DFT results

| Formula | Symmetry | Theory | Remark | Result | observed |
|---|---|---|---|---|---|
| orthorhombic Ba2MoN3(010) surface | #64 | RPBE | - | RPBE ΔE_ads(*C) 2.45 eV | - |
| cubic inverse perovskite Ba3SbN(110) surface | - | r²SCAN | - | surface energy 0.4 J m-2 | - |
| tetragonal Nb5Ge3 | #140 | r²SCAN | - | volume per atom 17 Å^3/atom | - |
| ZnRh2O4 | Fd-3m | r²SCAN | - | calculated energy band gap 1.4 eV | band gap 2.1 eV (normal spinel, approximate value, ligand-field gap) |
| sulvanite-type copper tantalum telluride(100) surface | - | the study of adsorption in HSE06 (starting from r2SCAN's structures) | at this coverage | hydrogen adsorption energy calculated with the HSE06 hybrid functional 0.93 eV | - |
| tetragonal ordered Ge0.5Si0.5O2 | #82 | HSE06 | - | calculated energy band gap 6.8 eV | - |
| triclinic Hf14ZrOsO32 | #1 | r²SCAN | - | bulk modulus B 218 GPa | - |
| TiNbB3 | Cmcm | r²SCAN | - | bulk modulus B 267 GPa | - |
| SrRhSn4 | I4/mcm | r2SCAN+rVV10 | - | volume per atom 26 Å^3/atom | - |
| fluorite-type nickel disilicide | - | derived from r2SCAN, and from the RPA on the lowest face (on RPBE's orbitals, with r2SCAN's relaxation) | - | product of shear modulus and interatomic spacing divided by the surface energy in the random phase approximation 10.6 | - |
| orthorhombic FeNiSi | #62 | r2SCAN+rVV10 | - | ρ_calc 7.00 g/cc; energy above the lowest-energy combination of other phases 39 meV/atom; energy of cohesion 5.25 eV per atom; density of states at the Fermi energy 0.33 per eV per atom | - |
| monoclinic CrAl35As18P18 | #6 | r2SCANh | - | ρ_calc 3.10 g/cc; energy above the lowest-energy combination of other phases 27 meV/atom | - |
| monoclinic Hf3Zn2Ga10Al | #5 | r2SCAN+rVV10 | - | ΔH_f -0.3 eV per atom | - |
| orthorhombic Ga3O3N | #44 | r²SCAN | - | net magnetization 0.0 μB/atom | - |
| rhombohedral magnesium zirconate | #161 | HSE06 | - | calculated E_g (direct) 6.45 eV; calculated band gap with SOC 6.43 eV | - |
| tetragonal ordered HgSe0.75S0.25 | #115 | r²SCAN | - | ΔH_f -0.2 eV per atom | - |